DFT results

When silver tetracyanoborate (P4̄3m, cubic) is calculated with G0W0@r2SCAN (with r2SCAN's spin-orbit coupling added), the calculated offset of the smallest direct gap above the band gap in G0W0 with SOC is 0.06 eV.